First-principles data

isolated neutral Ne–Si diatomic system, most stable electronic state found, E = 0 for the dissociated atoms; scalar-relativistic PBE0 (remark: not checked against measurements); interaction energy (0.1 Å apart) 10474.2 eV; interaction energy (0.125 Å apart) 7357.2 eV; interaction energy (0.15 Å apart) 5440.7 eV; interaction energy (0.2 Å apart) 3253.6 eV; interaction energy (0.25 Å apart) 2066.5 eV; interaction energy (0.3 Å apart) 1367.5 eV
cubic TiC, vanadium atom occupying a Ti lattice site; PBEsol (remark: not checked against measurements); isotropic principal value of the elastic dipole (positive if it expands the crystal) -4.5 eV
orthorhombic TaIrTe4 (tantalum iridium telluride) (space group Pmn21, orthorhombic), r2SCAN-relaxed structure, a < b < c; r2SCAN + Boltzmann transport with a constant mean free path (remark: not checked against measurements; without dispersion, so weakly bound layers or chains may lie too far apart; its Fermi surface is small, so slight doping could change this greatly); transverse orbital magnetoresistance Δρ/ρ (averaged over three axes, with field times mean free path at 100 T nm) 6.9 %; transverse orbital magnetoresistance Δρ/ρ (averaged over three axes, with field times mean free path at 1000 T nm) 170 %; longitudinal orbital magnetoresistance Δρ/ρ (averaged over three axes, with field times mean free path at 100 T nm) 3.7 %; longitudinal orbital magnetoresistance Δρ/ρ (averaged over three axes, with field times mean free path at 1000 T nm) 22 %
aqueous [Cu(NCS)(H2O)5]⁺, octahedral, doublet, ligand bound by 1 N; ligand, in any protonation state: thiocyanate; B3LYP-D4/C-PCM with 12 explicit outer waters; mean bond length from Cu to the ligand's N 1.941 Å; mean bond length from Cu to water 2.209 Å; number of hydrogen bonds donated to the outer waters 10; number of hydrogen bonds accepted from the outer waters 7
beta-SiC, Pb atom occupying a C lattice site (Pb(C)), uncharged; r2SCAN + T-matrix and Boltzmann transport (remark: this method missed its lab check; rough, as it's largely extrapolated to long waves); lattice thermal conductivity at 300 K (1e21 defects/cm³) 38.6 W/(m K)
unsupported (111) nanosheet comprising 8 cationic layers of m-ZrO2 (P21/c), after adsorption of 4 H2O per 49 Å² on each of the two surfaces; r2SCAN+rVV10 (remark: the same calculation in HSE06 missed its lab check; sensitive to the arrangement of H; the k-mesh can miss a band edge); ionisation energy (from the bulk band edge, mean of both faces) 6.42 eV
clean, atomically flat fcc Ir(311), 1×1 lateral periodicity; PBEsol with spin–orbit coupling + Boltzmann transport (remark: the same calculation in r2SCAN missed its lab check); diffuseness 1 - p of electron scattering (share of drift momentum lost, 0 if specular) 0.722; added resistivity times thickness per surface of a thick film (averaged over current directions) 5.47 μΩ cm nm; added resistivity times thickness per surface of a thick film (current along [01-1]) 3.90 μΩ cm nm; added resistivity times thickness per surface of a thick film (current along [2-3-3]) 7.06 μΩ cm nm; diffuseness 1 - p of electron scattering (share of drift momentum lost, 0 if specular) (before relaxation) 0.714; added resistivity times thickness per surface of a thick film (if it were fully diffuse) 7.58 μΩ cm nm
gas-phase dissociation Ge(CH2SiMe3)Cl3 → Ge(CH2SiMe3)Cl2 + Cl; r2SCAN-D4//ωB97X-D3(BJ) (remark: not checked against measurements); bond dissociation energy at 0 K 3.91 eV
(3 NH2 + 1 NH3) per 4 top Al atoms on AlN(0001), reaction N-H* + HfCl4 → N-HfCl3* + HCl, surface cell area 1.00 nm², p = 10 Pa; transition-state theory on r2SCAN+rVV10 (remark: this method missed its lab check on sticking probabilities; the polar slab has an unscreened field); Arrhenius activation energy of the reaction from the adsorbed state (250 °C) 0.87 eV; log10 of the prefactor of the reaction from the adsorbed state in s⁻¹ (250 °C) 13.4; log10 of the rate constant of the reaction from the adsorbed state in s⁻¹ (250 °C) 5.0; log10 of the reverse rate constant in s⁻¹ (250 °C) 6.2; log10 of the reaction probability per collision (250 °C) 0.0
amorphous InGaZnO4 with 6.9 OH per nm², reaction O-H* + O-SiH3* → (O)2SiH2* + H2 (later ligand exchange; following O-H* + SiH3(NiPr2) → O-SiH3* + HNiPr2; the grafted Si is bonded to one O of the surface), 1.16 nm² cell; r2SCAN+rVV10 (remark: one patch of a glass that a learned potential made); H-H distance at the transition state (a bond that the reaction forms) 1.28 Å; Si-O distance at the transition state (a bond that the reaction forms) 1.78 Å; O-H distance at the transition state (a bond that the reaction breaks) 1.06 Å; Si-H distance at the transition state (a bond that the reaction breaks) 1.93 Å; lower bound on the transition state's imaginary frequency 732 cm-1
β-Si3N4(0001) with 6.0 NH2 and 6.0 NH per nm², after replacing 2.0 NH2 per nm² by Br, reaction NH2(surface) + 1/2 Br2(g) → Br(surface) + 1/2 N2(g) + H2(g), 1.50 nm² cell; HSE06//r2SCAN+rVV10 (remark: not checked against measurements); mean reaction energy (from zero up to this coverage) 0.18 eV
CH3C(C)C(C)CHCHCC_ads on ruthenium (0001); RPBE//rev-vdW-DF2 (remark: the same calculation in rev-vdW-DF2 missed its lab check); formation energy (against CH4(g) and H2(g)) 11.65 eV
Ge(110), with one H on each top Ge atom, etch step (*Ge)(*GeH)2GeH + H2O(g) + NH3(g) → (*Ge)(*GeH)2Ge(OH) + H2(g) + NH3(g) (H2O replacing H, with NH3 as the proton's relay), 1.36 nm² cell; HSE06-D3(BJ)//r2SCAN+rVV10 (remark: r2SCAN+rVV10 missed its lab check on barriers); activation barrier (from the adsorbed state) 1.60 eV; transition-state energy (relative to the separated reactants) 1.03 eV; reverse barrier (from the adsorbed products) 1.26 eV
a-InGaZnO (In:Ga:Zn = 1:3:2), O atom (bonded to 1 Ga and 2 Zn; 2.99 Å from the defect) at an O vacancy holding one H (charge +1; as H on metal; the missing O was bonded to 2 Ga and 1 Zn; nearest metals Ga at 1.9 Å, Zn at 1.9 Å, Ga at 2.4 Å, Ga at 3.7 Å and Zn at 3.9 Å); r2SCAN (remark: such values missed their lab check; a learned potential made the glass; the sign means little, as η is near 1); quadrupole coupling C_Q of ¹⁷O 4.02 MHz; field-gradient asymmetry η 0.90
fluorine-assisted abstraction N2H4* + F* → NH2NH* + HF* on Mo(110) precovered with 10.7 F per nm², lateral cell area: 1.12 nm²; r2SCAN+rVV10//rev-vdW-DF2 (remark: the same calculation in rev-vdW-DF2 missed its lab check on clean surfaces' barriers; an adsorbed state may be short-lived; the layer has a lower arrangement that the search missed; the layer rearranges into a higher form than its reference, and a lower one may exist); reverse activation barrier from the separately adsorbed products 0.77 eV
gaseous GaH2(NHtBu), name: (tert-butylamido)dihydridogallium; B2GP-PLYP-D3(BJ)//ωB97X-D3(BJ); vertical ionization energy 8.66 eV